RPBE ΔSCF on r2SCAN+rVV10 geometries gives an O atom (in CO; bonded to C) of the adsorbed product of the step CCTBA → CO* + C11H10Co2O5* (CCTBA dissociates at its Co-C bond) on bare Ir(111) (coverage 0.98 per nm²) (remark: not checked against measurements; the product may have lower forms) a ΔEB(O 1s) + Φ(adsorbate-free surface), relative to gaseous Co2(CO)6(HC≡CtBu), O bonded to C of -3.90 eV.

PBEsol ΔSCF on r2SCAN geometries predicts that interstitial O complexed with a Be dopant on a Si site in 4H-SiC (4H polytype, charge -2, on the Si site with 4 C at 1.89 to 1.90 Å, atom: O with 1 C at 1.43 Å, 1 Be at 1.53 Å and 1 Si at 1.82 Å, part of the defect) (remark: such values missed their lab check) has an O 1s core-level binding energy shift relative to substitutional O on the C site in charge state +2 of -3.73 eV.

LAK ΔSCF on r2SCAN geometries gives an O atom (neighbours Zn at 2.03 Å (which has 4 O), In at 2.14 Å (5 O), In at 2.25 Å (6 O), In at 2.29 Å (6 O); 2.67 Å from the defect) at an O vacancy (charge 0; the missing O was bonded to 3 In and 1 Zn; nearest metals In at 1.7 Å, In at 2.2 Å, Zn at 2.3 Å, In at 2.7 Å and Zn at 3.4 Å) in amorphous In-Zn-O with In:Zn = 2:1 (remark: not checked against measurements; a learned potential made the glass; it may ionize in a larger cell) a ΔEB(O 1s) with respect to the pristine-film O average of 0.09 eV.

HSE06 ΔSCF on r2SCAN geometries predicts that an O atom (neighbours Ga at 1.88 Å (which has 4 O), Ga at 1.89 Å (4 O), Ga at 1.98 Å (4 O); 2.21 Å from the defect) at an O vacancy (charge +2; the missing O was bonded to 1 In and 2 Ga; nearest metals Ga at 2.1 Å, Ga at 2.4 Å, In at 2.5 Å, Ga at 3.6 Å and Ga at 3.6 Å) in amorphous In-Ga-O with In:Ga = 1:5 (remark: not checked against measurements; a learned potential made the glass; includes a lasting rearrangement of the glass; without the cell's charged background, about 0.2 eV higher per unit of positive charge) has a ΔEB(O 1s) with respect to the pristine-film O average of 1.09 eV.

LAK ΔSCF on r2SCAN geometries gives an O atom (neighbours Ga at 1.81 Å (which has 4 O), Zn at 2.00 Å (4 O), In at 2.11 Å (5 O)) in amorphous In-Ga-Zn-O (In:Ga:Zn = 2:1:2) (quenched structure 6, no defects) (remark: not checked against measurements; a learned potential made the glass) a ΔEB(O 1s) with respect to the pristine-film O average of -0.17 eV.

HSE06 ΔSCF predicts that an O atom (bonded to 2 Hf at 2.06 to 2.15 Å and 1 Zr at 2.11 Å; 2.8 Å from the defect's centre; 2.0 Å into the orthorhombic Hf0.5Zr0.5O2 from the interface) at an O vacancy with added 2 F (charge +1; spin moment 1 μB; at the interface) in a stack of orthorhombic-phase (100) Hf0.5Zr0.5O2 on top of a-SiO2 (remark: atoms' shifts narrowly missed their lab check; one small model of the interface; the alloy is an ordered stand-in; the mean of any spin-split line) has an O 1s XPS shift relative to the mean line of pristine orthorhombic Hf0.5Zr0.5O2 of 0.19 eV.

PBEsol ΔSCF on HSE06 geometries gives an O atom (bonded to 1 H at 0.97 Å and 2 In at 2.10 to 2.15 Å; bonded to the added H; 1.1 Å into the amorphous In3GaZn2O8 from the interface) at an O vacancy with added 2 H (charge +4; 2.3 Å into the amorphous In3GaZn2O8 from the interface) in a stack of amorphous Al2O3 on an amorphous In3GaZn2O8 substrate (remark: atoms' shifts narrowly missed their lab check; one small model of the interface; includes a wider rearrangement of the stack; an unsure alignment; the passivant doesn't stay bonded at the defect; the defect has rebonded away from its first site) an O 1s CLS vs. the same atom with the defect absent of 2.57 eV, an O 1s chemical shift due to initial-state effects, relative to the same atom in the defect-free system of 2.20 eV and an O 1s ΔBE, final-state part (with defect minus without, same atom) of 0.37 eV.

HSE06 ΔSCF gives an O atom (bonded to 3 Zr at 2.04 to 2.21 Å; 2.0 Å from the defect's centre; 1.0 Å into the amorphous ZrO2 from the interface) at an O vacancy (charge +1; spin moment 1 μB; 1.8 Å into the amorphous ZrO2 from the interface) in a stack of amorphous ZrO2 on amorphous Al2O3 (remark: atoms' shifts narrowly missed their lab check; one small model of the interface; the mean of any spin-split line) an O 1s CLS vs. the same atom with the defect absent of 0.53 eV.

HSE06 ΔSCF on r2SCAN geometries gives an O atom (of a hydroxyl; neighbours In at 2.19 Å (which has 6 O), In at 2.34 Å (6 O), In at 2.49 Å (6 O); H at 0.979 Å; 0.98 Å from the defect) at interstitial H (charge +1; as a hydroxyl; nearest metals In at 2.5 Å, In at 2.7 Å, In at 2.7 Å, In at 2.8 Å and In at 2.9 Å) in amorphous In-Ga-O with In:Ga = 2:1 (remark: a learned potential made the glass; without the cell's charged background, about 0.2 eV higher per unit of positive charge) a ΔEB(O 1s) with respect to the pristine-film O average of 1.20 eV.

r2SCAN ΔSCF predicts that an O atom (neighbours Zn at 1.93 Å (which has 4 O), Zn at 1.95 Å (4 O), Zn at 2.17 Å (4 O), In at 2.20 Å (5 O); 2.61 Å from the defect) at an O vacancy (charge +2; the missing O was bonded to 1 In and 3 Zn; nearest metals In at 1.9 Å, Zn at 2.2 Å, Zn at 2.6 Å, Zn at 3.0 Å and Zn at 3.3 Å) in amorphous In-Zn-O with In:Zn = 1:1 (remark: not checked against measurements; a learned potential made the glass; includes a lasting rearrangement of the glass; without the cell's charged background, about 0.2 eV higher per unit of positive charge) has a ΔEB(O 1s) with respect to the pristine-film O average of 0.17 eV.

PBEsol ΔSCF on r2SCAN+rVV10 geometries gives a surface O atom (bonded to 4 La; 1.0 Å below the adsorbate-free surface's top heavy atom) beside reacted SiH2Cl2 (split into ClH2Si (on La and O) and Cl (on La)) on bare h-La2O3(0001) (θ = 0.83 nm⁻²) (remark: its lab check passed, but had no case like this; the substrate's O line converged slowly; other products may be lower; a little less sure, as it converged slowly) an EB(O 1s) − EB(substrate O 1s) of -0.17 eV.

r2SCAN ΔSCF gives an O atom (bonded to 1 Hf at 2.10 Å, 2 Zr at 2.10 to 2.19 Å and 1 Mg at 2.11 Å; bonded to the added Mg; 3.8 Å into the orthorhombic Hf0.5Zr0.5O2 from the electrode's outer plane that the polarization points towards) at Mg on Hf's site (3.0 Å into the orthorhombic Hf0.5Zr0.5O2 from the electrode's outer plane that the polarization points towards) in a stack of orthorhombic Hf0.5Zr0.5O2 between TiN(111) electrodes with 5.6 more O per nm² (remark: atoms' shifts narrowly missed their lab check; one small model of the interface; the oxide has a head-to-head domain wall; the shift's zero is unsure by a few tenths of an eV) an O 1s XPS shift relative to the mean line of pristine orthorhombic-phase Hf0.5Zr0.5O2, 3 to 5.5 Å from the metal of -0.14 eV.

LAK ΔSCF on r2SCAN geometries predicts that an O atom (of a hydroxyl; neighbours Zn at 1.99 Å (which has 4 O), In at 2.24 Å (4 O), In at 2.44 Å (6 O); H at 0.973 Å; 0.97 Å from the defect) at interstitial H (charge -1; as a hydroxyl; nearest metals Zn at 2.4 Å, In at 2.7 Å, In at 2.8 Å, In at 2.8 Å and Ga at 3.4 Å) in amorphous In-Ga-Zn oxide (In:Ga:Zn = 4:2:3) (remark: a learned potential made the glass; it may ionize in a larger cell; metals trap two of the electrons, and in HSE06 such forms are almost never as stable as charge +1; includes a lasting rearrangement of the glass; without the cell's charged background, about 0.2 eV higher per unit of positive charge) has a ΔEB(O 1s) with respect to the pristine-film O average of 2.20 eV.

HSE06 ΔSCF on r2SCAN+rVV10 geometries predicts that an O atom (in C7H9O3Ru; bonded to 2 O) of the adsorbed product of the step O-Ru(EtCp)* + O3 → O-Ru(EtCpO3)* (earlier: Ru(EtCp)(dmpd) binds at O-H and loses dmpd as Hdmpd; dmpd = 2,4-dimethylpentadienyl) on low-cristobalite SiO2 (101) facet terminated by single silanols at 4.9/nm² (θ = 0.61 nm⁻²) (remark: not checked against measurements; the product may have lower forms; less sure, as electrons probably drifted into a level that the hole pulls down) has an O 1s chemical shift relative to O with 2 O neighbors in gas-phase O3 of -7.09 eV.

HSE06 ΔSCF on r2SCAN+rVV10 geometries predicts that an O atom (in C5HF6O2; bonded to C, and to Y of the surface; one of 2 alike) of reacted hexafluoroacetylacetone (enol) (split into C5HF6O2 (on Y) and H (on O)) on hydroxylated bixbyite Y2O3(111), with 3.1 bridging OH per nm² (coverage 0.52 per nm²) (remark: not checked against measurements; other products may be lower; less sure, as electrons probably drifted into a level that the hole pulls down) has a shift in O 1s binding energy from O bonded to C in gaseous Hhfac of -2.71 eV.

LAK ΔSCF on r2SCAN geometries predicts that the O atom (of those within 4 Å) whose 1s level changes most at an O vacancy holding one H (charge -1; with two electrons trapped on metals) in amorphous In-Ga-Zn-O (In:Ga:Zn = 10:1:1) (remark: not checked against measurements; a learned potential made the glass; without the cell's charged background, about 0.2 eV higher per unit of positive charge; most sites may ionize in a larger cell; some sites aren't minima in HSE06; some sites include a lasting rearrangement of the glass; most sites are probably less stable than at charge +1) has a mean O 1s core-level binding-energy shift over 23 sites (relative to the O mean in the defect-free film) of -0.15 eV, a XPS binding-energy shift of O 1s from the oxygen average in the defect-free film (lowest value among 23 sites) of -0.80 eV, a shift in O 1s core-electron binding energy (ΔCEBE) from the O average of the film without defects, maximum of 23 sites of 0.54 eV, a mean core-level binding-energy shift ΔEB of O 1s (4 sites bonded to 2 In and 1 Ga, zero at the O average of the defect-free film) of -0.02 eV, a mean core-level binding-energy shift ΔEB of O 1s (4 sites bonded to 2 In and 1 Zn, zero at the O average of the defect-free film) of -0.54 eV and a ΔEB(O 1s) relative to the O average in the defect-free film (mean of the 4 sites coordinated to 3 In) of -0.25 eV.

r2SCAN ΔSCF on HSE06 geometries gives an O atom (bonded to 3 Zn at 1.96 to 2.07 Å and 1 In at 2.15 Å; 2.7 Å from the defect's centre; 2.8 Å into the amorphous InGaZn4O7 from the interface) at an O vacancy (charge 0; 2.2 Å into the amorphous InGaZn4O7 from the interface) in a stack of amorphous Al2O3 on amorphous InGaZn4O7 (remark: atoms' shifts narrowly missed their lab check; one small model of the interface) a ΔEB(O 1s) referenced to the average line position inside the a-InGaZn4O7 layer without the defect of -0.47 eV.

LAK ΔSCF on r2SCAN geometries gives an O atom (neighbours Ga at 1.78 Å (which has 4 O), Ga at 1.79 Å (4 O); 3.12 Å from the defect) at an O vacancy (charge +2; the missing O was bonded to 2 In and 1 Ga; nearest metals In at 2.2 Å, In at 2.3 Å, Ga at 2.8 Å, Ga at 3.3 Å and Ga at 3.5 Å) in amorphous In-Ga-O with In:Ga = 1:2 (remark: not checked against measurements; a learned potential made the glass; includes a lasting rearrangement of the glass; without the cell's charged background, about 0.2 eV higher per unit of positive charge) a ΔEB(O 1s) with respect to the pristine-film O average of -0.46 eV.

r2SCAN ΔSCF predicts that an O atom (bonded to 1 H at 1.01 Å, 1 Ti at 2.05 Å and 2 Hf at 2.33 to 2.34 Å; bonded to the added H; 2.2 Å into the monoclinic HfO2(010) from the electrode's outer plane) at H on O's site (2.0 Å into the monoclinic HfO2(010) from the electrode's outer plane) in a stack of monoclinic HfO2(010) between TiN(001) electrodes with 7.5 more O per nm² (remark: atoms' shifts narrowly missed their lab check; one small model of the interface; includes a wider rearrangement of the stack; atoms move off their sites) has an O 1s CLS vs. the same atom with the defect absent of 1.47 eV.

HSE06 ΔSCF predicts that an O atom (bonded to 1 Si at 1.63 Å and 1 Zr at 1.94 Å with an angle of 130°; 3.1 Å from the defect's centre; 2.2 Å into the amorphous SiO2 from the SiO2/Hf0.5Zr0.5O2 interface nearest the channel's lower face) at interstitial H (charge -1; 2.5 Å into the amorphous SiO2 from the SiO2/Hf0.5Zr0.5O2 interface nearest the channel's lower face) in a stack of film of Hf0.5Zr0.5O2 on SiO2-covered Si(001) (remark: atoms' shifts narrowly missed their lab check; one small model of the interface; atoms move off their sites) has an O 1s XPS peak shift on the binding-energy scale, measured from the mean position inside the defect-free amorphous SiO2 covering the top of the channel of -1.45 eV.

r2SCAN ΔSCF gives a Sc dopant on a Mg site complexed with a Li dopant on a Mg site in periclase (MgO) (charge 0, atom: O with 1 Sc at 2.06 Å, 4 Mg at 2.07 to 2.12 Å and 1 Li at 2.24 Å, 2.1 Å from the defect) (remark: such values missed their lab check) a ΔEB(O 1s) relative to the perfect crystal of -0.03 eV, an initial-state contribution to the O 1s core-level shift relative to the perfect crystal of 0.21 eV and a core-hole screening component of the oxygen 1s XPS chemical shift vs. the defect-free crystal of -0.24 eV.

HSE06 ΔSCF gives an O atom (bonded to 2 Si at 1.62 to 1.65 Å with an angle of 132°; 3.1 Å from the defect's centre; 1.5 Å into the amorphous SiO2 from the interface) at a Si dangling bond (backed by two Si and one Ge, a centre of the Pb family) (charge 0; spin moment 1 μB; 0.9 Å into the Si0.5Ge0.5 from the interface) in a stack of SiO2 on Si0.5Ge0.5(001) pseudomorphic to Si (remark: atoms' shifts narrowly missed their lab check; one small model of the interface; the alloy is an ordered stand-in; the mean of any spin-split line) an O 1s CLS vs. the same atom with the defect absent of -0.03 eV.

r2SCAN ΔSCF on HSE06 geometries predicts that an O atom (bonded to 2 Ga at 1.81 to 1.82 Å with an angle of 151°; 1.9 Å from the defect's centre; 3.9 Å into the amorphous InGaZnO4 from the interface) at a Ga vacancy with added 2 H (charge -1; 2.4 Å into the amorphous InGaZnO4 from the interface) in a stack of amorphous SiO2 on an amorphous InGaZnO4 substrate (remark: atoms' shifts narrowly missed their lab check; one small model of the interface; includes a wider rearrangement of the stack; atoms move off their sites) has a ΔEB(O 1s) referenced to the average line position inside the a-InGaZnO4 layer without the defect of -0.18 eV.

HSE06 ΔSCF on r2SCAN geometries predicts that an O atom (neighbours Zn at 1.90 Å (which has 4 O), In at 2.08 Å (5 O), In at 2.10 Å (6 O)) in amorphous In-Ga-Zn-O (In:Ga:Zn = 3:2:1) (quenched structure 6, no defects) (remark: not checked against measurements; a learned potential made the glass) has a ΔEB(O 1s) with respect to the pristine-film O average of -0.93 eV.